First-principles data

When KSnAsCl2 (P-6m2, no. 187) is calculated with LDA (remark: doubtful: it includes the strain energy of another functional's geometry), the E_form is -0.88 eV atom⁻¹.
We ran WC on ZrW2N3 (Immm, no. 71) and found that its E_form is -0.88 eV atom⁻¹.
We ran optB88-vdW on SrCaTi2O6 (I-42m) (-1.5% biaxial strain in the (001) plane) (remark: doubtful) and found that its reciprocal of the direction-averaged inverse hole effective mass is 1.241 m₀.
When MoCrC2 (P63/mmc, no. 194) (under biaxial strain of -2% in the (0001) plane) is calculated with PBEsol, the V/N is 8.9 A^3/atom.
When Ga7AlN8 (Cm, no. 8) ([010] axis strained uniaxially by -1.5%) is calculated with GFN1-xTB (tight binding), the V/N is 12.8 A^3/atom.
We ran PET-MAD-S 1.6 (machine-learned potential) on YSc4N5 (I4/m, no. 87) (under biaxial strain of -2% in the (110) plane) and found that its lowest Γ-point phonon frequency excluding acoustic modes (imaginary reported as negative) is 200.7 cm⁻¹.
When KFe2BiAs (I4mm, no. 107) (under biaxial strain of +1.5% in the (100) plane) is calculated with WC, the total magnetic moment per atom is 0.81 μB/atom.
We ran LAK on Ca2LaTaO6 (Pmm2) (remark: doubtful: it includes the strain energy of another functional's geometry) and found that its E_form is -3.24 eV atom⁻¹.